Computed values

## orthorhombic CoPdAs (Pnma), (001) face, 10.4 Å slab
DFT (PBEsol) results
remark: doubtful: it includes the strain energy of another functional's geometry
surface formation energy: 1.6 J m⁻²

## M'-YTaO4, (010) face, 5.5 Å slab
DFT (PBE) results
surface formation energy: 0.5 J m⁻²

## Cd3Zn2S2Se3 (Cm), (010) surface, 6.2 Å film
DFT (PBE) results
surface formation energy: 0.3 J m⁻²

## zinc-blende GaN (F-43m), (110) surface, 9.7 Å film
WC results
remark: doubtful: it includes the strain energy of another functional's geometry
surface formation energy: 2.0 J m⁻²

## rhombohedral Mg4CdSe5 (R3m), (11-20) face, 8.5 Å slab
AM05 results
remark: doubtful: it includes the strain energy of another functional's geometry
surface formation energy: 0.5 J m⁻²

## Ni, (111) face, 13.8 Å slab
DFT-LDA results
surface formation energy: 2.5 J m⁻²
experiment: Ni (Fm-3m): mean surface energy 2.28 J/m² (solid-vapor surface)

## orthorhombic VMnAlB2 (Amm2), (010) face, 8.7 Å slab
DFT (PBEsol) results
remark: doubtful
surface formation energy: 3.4 J m⁻²

## ullmannite-type PdSbS, (001) face, 12.5 Å slab
PET-OMat-S (machine-learned potential) results
surface formation energy: 0.4 J m⁻²

## trigonal ZnHgSTe (P3m1), (11-20) face, 6.5 Å slab
PBE+D3 results
remark: doubtful: it includes the strain energy of another functional's geometry
surface formation energy: 0.4 J m⁻²

## orthorhombic ScZr3Si4 (Imm2), (100) face, 5.7 Å slab
DFT-LDA results
remark: doubtful: it includes the strain energy of another functional's geometry
surface formation energy: 2.6 J m⁻²

## monoclinic Pd2GeSi (P21), (100) face, 4.9 Å slab
DFT (PBEsol) results
surface formation energy: 0.8 J m⁻²

## orthorhombic NiSi (Pmmn), (010) face, 9.8 Å slab
DFT (PBEsol) results
surface formation energy: 1.9 J m⁻²

## rhombohedral In2PSb (R3m), (11-20) face, 8.8 Å slab
DFT (PBEsol) results
surface formation energy: 0.4 J m⁻²

## monoclinic Li2GaAlO4 (C2/m), (010) face, 7.1 Å slab
DFT (PBEsol) results
surface formation energy: 1.9 J m⁻²

## Ir, (110) face, 16.3 Å slab
DFT (r2SCAN) results
surface formation energy: 3.1 J m⁻²

## orthorhombic TaVO5 (Pmn21), (100) face, 3.8 Å slab
PET-MAD-S 1.6 (machine-learned potential) results
surface formation energy: 0.6 J m⁻²

## orthorhombic IrSbTe (Pca21), (100) face, 6.4 Å slab
DFT (PBEsol) results
surface formation energy: 1.1 J m⁻²

## SnGeO4 (I41md), (110) surface, 9.4 Å film
DFT (PBE) results
surface formation energy: 0.8 J m⁻²

## low cristobalite (SiO2), (100) face, 10.2 Å slab
PBE+D3 results
remark: doubtful: it includes the strain energy of another functional's geometry
surface formation energy: 2.0 J m⁻²
experiment: SiO2 (amorphous, fused silica): mean surface energy 0.3 J/m² (approximate, solid-vapour)

## antifluorite Na2Se (Fm-3m), (110) face, 19.4 Å slab
DFT (PBEsol) results
surface formation energy: 0.4 J m⁻²

## cubic Ta2NbIr (Fm-3m), (110) face, 4.5 Å slab
DFT-LDA results
remark: doubtful: it includes the strain energy of another functional's geometry
surface formation energy: 2.8 J m⁻²

## orthorhombic CoCuSi2 (Pmc21), (010) face, 5.7 Å slab
WC results
remark: doubtful: it includes the strain energy of another functional's geometry
surface formation energy: 2.0 J m⁻²

## half-Heusler MnPtSb, (110) face, 4.4 Å slab
DFT (PBE) results
surface formation energy: 1.0 J m⁻²

## hexagonal Hf3Sb2S3 (P-62m), (10-10) face, 12.5 Å slab
DFT (r2SCAN) results
remark: doubtful: it includes the strain energy of another functional's geometry
surface formation energy: 1.1 J m⁻²

## rutile GeO2 (P42/mnm), (100) surface, 11.1 Å film
PET-MAD-S 1.6 (machine-learned potential) results
surface formation energy: 1.2 J m⁻²

## β-Sn3N4 (P63/m), (0001) surface, 8.6 Å film
MACE-MPA-0 (machine-learned potential) results
surface formation energy: 1.3 J m⁻²

## rhombohedral CdHgZn3S5 (R3m), (11-20) face, 3.9 Å slab
DFT (PBE) results
remark: doubtful: it includes the strain energy of another functional's geometry
surface formation energy: 0.3 J m⁻²

## ZnSe, (110) face, 7.9 Å slab
revPBE results
remark: doubtful: it includes the strain energy of another functional's geometry
surface formation energy: 0.2 J m⁻²
experiment: surface energy 0.6 J/m² ((110) face, fracture energy, fracture experiments)

## monoclinic CoNiB2 (C2/m), (100) face, 10.8 Å slab
MACE-MPA-0 (machine-learned potential) results
surface formation energy: 2.3 J m⁻²

## rhombohedral Al4P2AsSb (R3m), (11-20) face, 10.1 Å slab
DFT (PBE) results
surface formation energy: 0.6 J m⁻²

## orthorhombic RuRhCoAl3 (Amm2), (010) face, 4.1 Å slab
DFT (r2SCAN) results
surface formation energy: 2.5 J m⁻²

## orthorhombic MnCoPdNi (Pmm2), (110) face, 6.4 Å slab
PET-OMat-S (machine-learned potential) results
surface formation energy: 1.6 J m⁻²